1. trigonal Ba2PbTi3O9 in #156: PBE density 6.400 g/cm³, mean distance to the nearest neighbour 2.042 Å, lattice constant a 5.711 Å, lattice constant c 7.068 Å, mean distance from Ba to its 12 nearest neighbours 2.872 Å, mean distance from Pb to its 12 nearest neighbours 2.875 Å
2. AlInSb2 in P-4m2: PBEsol density 5.026 g/cm³, mean distance to the nearest neighbour 2.716 Å, mean distance from Al to its 4 nearest neighbours 2.687 Å, mean distance from In to its 4 nearest neighbours 2.805 Å
3. tetragonal Al2AsPO8 in #82: PBE density 2.416 g/cm³, mean distance to the nearest neighbour 1.650 Å, lattice constant a 7.240 Å, lattice constant c 15.10 Å, mean distance from As to its 4 nearest neighbours 1.714 Å, mean distance from P to its 4 nearest neighbours 1.544 Å
4. CdTlIn3As4Se in R3m: PBE density 5.724 g/cm³, mean distance to the nearest neighbour 2.674 Å, lattice constant a 4.400 Å, lattice constant c 53.98 Å, mean distance from In to its 4 nearest neighbours 2.684 Å, mean distance from Tl to its 4 nearest neighbours 2.725 Å
5. trigonal In6SbAs2P3 in #157: PBE density 5.022 g/cm³, mean distance to the nearest neighbour 2.628 Å, lattice constant a 7.508 Å, lattice constant c 7.135 Å, mean distance from As to its 4 nearest neighbours 2.653 Å, mean distance from Sb to its 4 nearest neighbours 2.817 Å
6. triclinic In3GaAl2P6 in #1: PBE density 3.858 g/cm³, mean distance to the nearest neighbour 2.427 Å, lattice constant a 7.011 Å, lattice constant b 7.011 Å, lattice constant c 7.012 Å, mean distance from Ga to its 4 nearest neighbours 2.409 Å
7. MgZnHg2Te4 in I-4: PBEsol density 6.421 g/cm³, mean distance to the nearest neighbour 2.696 Å, lattice constant a 6.362 Å, lattice constant c 12.79 Å, mean distance from Zn to its 4 nearest neighbours 2.631 Å, mean distance from Hg to its 4 nearest neighbours 2.819 Å
8. cubic SnPb3Se4 in #221: PBEsol density 7.865 g/cm³, mean distance to the nearest neighbour 3.032 Å, lattice constant a 6.064 Å, mean distance from Pb to its 6 nearest neighbours 3.032 Å, mean distance from Sn to its 6 nearest neighbours 3.032 Å